B4TiZr [P6/mmm] / r2SCAN / volumetric mass density 5.363 g cm⁻³ / average distance from each atom to its closest neighbor 2.015 Å / length of lattice vector a 3.097 Å / c-axis lattice parameter 6.796 Å / average distance from the Ti site to its 12 nearest neighbors 2.392 Å
TiRuCoGa [F-43m], at 4 GPa / PBEsol / wavenumber of the lowest-lying optical phonon at the Brillouin zone centre (negative if imaginary) 236.0 cm^-1
PbSnTi2Zr2 [I4mm] / vdW-DF-C09 (remark: doubtful: it includes the strain energy of another functional's geometry) / ΔH_f -0.32 eV per atom
LiYSe2 [P-3m1] / M06 / theoretical minimum direct energy gap 3.934 eV
InSbSeTe2 [P21/m] / SCAN+rVV10 / ΔH_f -0.14 eV per atom
AsCu3Te4 [I-42m], +1% uniaxial strain along [100] / r2SCAN (remark: without LO-TO splitting) / highest phonon wavenumber at q = 0 (without LO–TO splitting) 192 cm^-1
B2 AlTi [Pm-3m] / AM05 (remark: without LO-TO splitting) / highest phonon wavenumber at q = 0 (without LO–TO splitting) 328 cm^-1
Sn2TiS3Se3 [P3m1], at 2 GPa / evGW0@r2SCAN / theoretical minimum direct energy gap 1.518 eV
C2CdNiO6 [R-3], +1% biaxial strain in the (0001) plane / PBEsol (remark: without LO-TO splitting) / highest phonon wavenumber at q = 0 (without LO–TO splitting) 1393 cm^-1
Mg2SnHg3Se3Te3 [Cm] / PBEsol / Debye temperature from elastic wave velocities 139.2 K
Nb5Ga [P2/m] / optB88-vdW / DOS within ~0.2 eV of E_F 0.872 states/eV per atom
K2LaYO4 [P2/m] / PBEsol / wavenumber of the lowest-lying optical phonon at the Brillouin zone centre (negative if imaginary) 86.71 cm^-1 / average ε_∞ 3.704 / orientationally averaged refractive index in the long-wavelength limit 1.925